Simulation summary

chlorinated (0001) surface of α-Al2O3 carrying 5.1 terminal (singly bonded) Cl and 5.1 bridging OH per nm², surface Al atom (bonded to 3 O and Cl, and to N of the adsorbate; 1.9 Å below the adsorbate-free surface's top heavy atom) beside the adsorbed product of the step O-H* + SiH2(NEt2)2 → O-SiH2(NEt2)* + HNEt2, adsorbed at an areal density of 0.73/nm² / r2SCAN ΔSCF on r2SCAN+rVV10 geometries (remark: its lab check passed, but had no case like this; the product may have lower forms) / Al 2p3/2 binding energy shift relative to the substrate peak: -0.31 eV / initial-state component of the Al 2p3/2 binding energy shift with respect to the substrate line: -0.28 eV / relaxation contribution to the Al 2p3/2 chemical shift with respect to the substrate peak: -0.03 eV